Simulation summary

Calculations on TiFeRa2O6 [#166] with DFT (r2SCAN) yield a maximum local magnetic moment of 3.96 μ_B, a saturation magnetization of 0.00 T and an energy change from FM to the most stable non-FM ordering of -8 meV per magnetic atom.
Calculations on TaThO4Cl [#2] with hybrid DFT (HSE06) yield a calculated bandgap of 6.04 eV.